DFT results

An inhibitor layer of ethanol (bound by EtOH + OH* → C2H5O* + H2O) on amorphous SiO2 surface bearing 4.1 OH groups per nm² (1.45 nm² supercell) was studied in rev-vdW-DF2//r2SCAN+rVV10 (remark: r2SCAN+rVV10 missed its lab check on layers' densities and losses; one patch of a glass that a learned potential made; the slab has a lower form; this layer may not form), where its saturation coverage θ_sat (filled until no sites remain or further molecules gain over 0.5 eV less than the first) equals 3.4 molecules per nm².
Within HSE06//r2SCAN+rVV10, bare amorphous InGaZnO4 (remark: one small patch, and a learned potential made the glass; a thin slab's edges, which may be those of its other face) is found to have an EV relative to E_vac of -8.01 eV and a conduction band edge energy on the absolute vacuum scale of -4.99 eV.